Task: estimate the r²SCAN result for Na4SnO3 (Cc).
Answer: ΔEf -1.5 eV per atom

Task: estimate the r²SCAN result for Ag2PSe4 (I-42m).
Answer: ΔEf -0.1 eV per atom

Task: estimate the HSE result for triclinic Li₂Zr₁₂O₂₅ (P1, No. 1).
Answer: ΔEf -3.4 eV per atom

Task: estimate the r2SCAN+rVV10 result for tetragonal ZrIn (P4/mmm, No. 123).
Answer: ΔEf -0.5 eV per atom

Q: What does r2SCAN+rVV10 give for monoclinic Pd₅Te (C2/m, No. 12)?
A: The ΔEf is -0.2 eV per atom.

Q: What does r²SCAN give for MgTaB4 (P6/mmm)?
A: The ΔEf is -0.5 eV per atom.

Task: estimate the r2SCAN+D4 result for monoclinic Bi(HSeO₃)(SeO₃) (Cc, No. 9).
Answer: ΔEf -1.0 eV per atom

Task: estimate the r2SCAN+rVV10 result for tetragonal NaSn₄Se₅ (I4/m, No. 87).
Answer: ΔEf -0.6 eV per atom

Task: estimate the r²SCAN result for KAg2AsO4 (I-42m).
Answer: ΔEf -1.1 eV per atom

Q: What does r²SCAN give for 6H hexagonal perovskite Ba₃SrTa₂O₉?
A: The ΔEf is -3.3 eV per atom.

Q: What does r2SCAN+U give for orthorhombic Cu₂MoO₄ (Fddd, No. 70)?
A: The ΔEf is -1.3 eV per atom.

Task: estimate the r²SCAN result for rhombohedral LaGaTe₂ (R3̄m, No. 166).
Answer: ΔEf -1.1 eV per atom

Q: What does r²SCAN give for Pr5Si4 (P41212)?
A: The ΔEf is -0.8 eV per atom.

Task: estimate the GGA-PBEsol result for cubic Zr₃HgO (Pm3̄m, No. 221).
Answer: ΔEf -1.2 eV per atom

Q: What does r2SCAN+rVV10 give for Aurivillius-phase SBT (Cmc2₁, No. 36)?
A: The ΔEf is -2.7 eV per atom.

Q: What does r²SCAN give for rocksalt scandium mononitride?
A: The ΔEf is -2.2 eV per atom.
In experiments on it, the formation enthalpy is -285 kJ/mol, or -1.48 eV/atom (298 K).

Task: estimate the r²SCAN result for cubic WTc₂Si (Fm3̄m, No. 225).
Answer: ΔEf -0.3 eV per atom

Task: estimate the r²SCAN result for orthorhombic Rb₂AuI₄ (Pbam, No. 55).
Answer: ΔEf -1.0 eV per atom

Q: What does HSE give for monoclinic Al₄SiO₈ (C2/m, No. 12)?
A: The ΔEf is -3.0 eV per atom.

Q: What does r²SCAN give for hexagonal ScMn₆Si₆ (P6/mmm, No. 191)?
A: The ΔEf is -0.4 eV per atom.

Task: estimate the r²SCAN result for orthorhombic ScPd₃Sn (Pnma, No. 62).
Answer: ΔEf -0.8 eV per atom